Calculated properties

Ni<sub>2</sub>GaSb (P-6m2), lattice parameters set to Ni<sub>2</sub>SnSb values by GGA-PBEsol => density of states within about 0.2 eV of the Fermi energy 0.578 states/eV per atom, mean Fermi velocity ⟨v<sub>F</sub>⟩ 5.993 10⁵ m/s, free-carrier plasma energy averaged over all directions 6.230 eV, basal-plane Drude plasma energy ħω_p 6.974 eV, free-carrier plasma energy in the c direction 4.377 eV, ρ<sub>0λ</sub> averaged over transport directions 8.955 10⁻¹⁶ Ω m²